amorphous In-Zn oxide (In:Zn = 1:1), O atom (bonded to 4 Zn; 2.00 Å from the defect) at an O vacancy (charge +2; the missing O was bonded to 1 In and 2 Zn; nearest metals Zn at 2.0 Å, Zn at 2.1 Å, In at 2.2 Å, Zn at 3.4 Å and Zn at 3.6 Å) by LAK on r²SCAN geometries (remark: such values missed their lab check; a learned potential made the glass) => oxygen-17 quadrupolar coupling C_Q 0.69 MHz
amorphous In-Ga-Zn oxide (In:Ga:Zn = 1:2:1), O atom (bonded to 1 In and 2 Ga; 3.78 Å from the defect) at an O vacancy with two H 2.2 and 4.7 Å away (charge +2; as one H on metal and a hydroxyl; the missing O was bonded to 2 In, 1 Ga and 1 Zn; the metals nearest to the vacant site are Zn at 2.0 Å, Ga at 2.1 Å, In at 2.5 Å, In at 2.9 Å and Ga at 3.2 Å) by DFT (r2SCAN) (remark: such values missed their lab check; a learned potential made the glass) => oxygen-17 quadrupolar coupling C_Q 5.55 MHz, asymmetry parameter of the nuclear quadrupole interaction 0.08